First-principles data

With DFT-r2SCAN, we obtain for In$_{2}$CoSc$_{3}$ (space group P4/mmm) (at 5 GPa) a calculated VBM–CBM gap of 0.00 eV. With DFT-HSE06, we obtain for NiCoCr$_{6}$Nb$_{2}$Ti$_{2}$ (space group P2/m) a calculated VBM–CBM gap of 0.00 eV. Calculations on Al$_{6}$Co (space group R$\bar{3}$m) (spins alternating (0001) planes) with DFT-r2SCAN yield a calculated VBM–CBM gap of 0.00 eV. With rev-vdW-DF2, we obtain for Nb$_{3}$TaS$_{8}$ (space group Imm2) (at 1.5 GPa) a calculated VBM–CBM gap of 0.00 eV. Calculations on Na$_{5}$H$_{4}$F (space group R$\bar{3}$m) (-1% biaxial strain in the (0001) plane) with vdW-DF yield a calculated VBM–CBM gap of 3.90 eV. Calculations on TaY$_{2}$N$_{3}$O (space group Immm) with N12-SX yield a calculated VBM–CBM gap of 1.34 eV. With PBE0, we obtain for TlBa$_{2}$O$_{3}$F (space group P4/nmm) a calculated VBM–CBM gap of 1.82 eV. With PBEsol+DMFT, we obtain for GaAl$_{3}$Ru$_{4}$Mn$_{4}$Nb$_{4}$ (space group P$\bar{4}$3m) a calculated VBM–CBM gap of 0.00 eV. Calculations on Cd$_{4}$Se$_{3}$Te (space group R3m) with B3LYP yield a calculated VBM–CBM gap of 1.15 eV. With B3LYP, we obtain for TiSiC$_{2}$ (space group P6$_{3}$mc) (on the lattice of HfSiC2) a calculated VBM–CBM gap of 2.49 eV. Calculations on H$_{4}$GeNCl$_{3}$ (space group R3) (on the lattice of H4SnNCl3) with DD-r2SCANH yield a calculated VBM–CBM gap of 5.27 eV. With PBEsol+DMFT, we obtain for TaCoPtAl (space group F-43m) a calculated VBM–CBM gap of 0.00 eV.